Computed values

## Zn2SiO4-III (space group Pnma)
r²SCAN results
r2SCAN high-frequency relative permittivity: 3.01

## SnMgCu₂S₄ (space group I4̄2m)
r²SCAN results
r2SCAN high-frequency relative permittivity: 7.68

## Pb₆WO₁₂B₂ (space group Cmcm)
r²SCAN results
r2SCAN high-frequency relative permittivity: 4.55

## RbSbTeO6 (space group Imma)
r²SCAN results
r2SCAN high-frequency relative permittivity: 3.41